Computed values

DD-PBE0 on HSE06 geometries predicts that copper replacing titanium in rutile TiO2 (charge -1, spin 1, about D2h symmetry, nucleus: Ti with 6 O at 1.90 to 1.99 Å, 2.92 Å from the atom with the most spin, mean of 2 alike) (remark: not checked against measurements) has a nuclear quadrupole coupling constant C_Q of ⁴⁷Ti of -18.2 MHz.
r2SCAN on HSE06 geometries predicts that titanium replacing hafnium in m-HfO2 (charge +1, spin 1/2, about C1 symmetry, nucleus: Ti with 7 O at 1.88 to 2.24 Å, part of the defect, 2.07 Å from the atom with the most spin) (remark: not checked against measurements) has a nuclear quadrupole coupling constant C_Q of ⁴⁷Ti of 11.6 MHz.